{"compound": "hexagonal Ca3Ag3PAs2", "space_group": "P-6", "system": "+1.2% equibiaxial strain in (0001)", "method": "GGA-PBEsol", "energy relative to the unstrained cell [meV/atom]": 2.310, "mean in-plane stress, positive in tension [GPa]": 1.510}
{"compound": "hexagonal MnNiP", "space_group": "P-62m", "system": "+2.4% equibiaxial strain in (10-10)", "method": "GGA-PBEsol", "remark": "doubtful", "energy relative to the unstrained cell [meV/atom]": 11.78}
{"compound": "orthorhombic Sn3SiGe2", "space_group": "Imm2", "system": "+1% equibiaxial strain in (001)", "method": "DFT-LDA", "energy relative to the unstrained cell [meV/atom]": 1.643, "mean in-plane stress, positive in tension [GPa]": 0.963}
{"compound": "tetragonal Nb5Ge3", "system": "+2% equibiaxial strain in (001)", "method": "MACE-MPA-0 (machine-learned potential)", "energy relative to the unstrained cell [meV/atom]": 13.77, "mean in-plane stress, positive in tension [GPa]": 6.271}
{"compound": "antifluorite Na2S", "system": "+1.6% equibiaxial strain in (001)", "method": "PET-OMat-S (machine-learned potential)", "energy relative to the unstrained cell [meV/atom]": 2.163, "mean in-plane stress, positive in tension [GPa]": 0.886}
{"compound": "rhombohedral Cd3Ga2O6", "space_group": "R3m", "system": "uniaxial strain ε = -1.5% along [11-20]", "method": "MACE-MPA-0 (machine-learned potential)", "energy relative to the unstrained cell [meV/atom]": 0.416, "uniaxial stress, positive in tension [GPa]": -0.654}
{"compound": "tetragonal FeCo2Ni", "space_group": "P4/mmm", "system": "+1.2% equibiaxial strain in (001)", "method": "SevenNet-0 (machine-learned potential)", "energy relative to the unstrained cell [meV/atom]": 3.418, "mean in-plane stress, positive in tension [GPa]": 4.071}
{"compound": "orthorhombic AgCu2Sn", "space_group": "Pmm2", "system": "uniaxial strain ε = -0.75% along [001]", "method": "GGA-PBEsol", "energy relative to the unstrained cell [meV/atom]": 0.159, "uniaxial stress, positive in tension [GPa]": -0.554}
{"compound": "In2GaSb3", "space_group": "Imm2", "system": "-3% uniaxial strain along [010]", "method": "r2SCAN meta-GGA", "energy relative to the unstrained cell [meV/atom]": 6.838, "uniaxial stress, positive in tension [GPa]": -2.195}
{"compound": "rhombohedral Co4GeSi3", "space_group": "R3", "system": "-2.25% equibiaxial strain in (0001)", "method": "PET-OMAD-S (machine-learned potential)", "energy relative to the unstrained cell [meV/atom]": 14.02, "mean in-plane stress, positive in tension [GPa]": -9.566}
{"compound": "Cr3Si-type V3Pt", "system": "uniaxial strain ε = +2% along [001]", "method": "MEAM (force field)", "energy relative to the unstrained cell [meV/atom]": 3.474, "uniaxial stress, positive in tension [GPa]": 3.935}
{"compound": "trigonal SnSi4C5", "space_group": "P3m1", "system": "+1.6% equibiaxial strain in (0001)", "method": "DFT-LDA", "energy relative to the unstrained cell [meV/atom]": 9.258, "mean in-plane stress, positive in tension [GPa]": 8.121}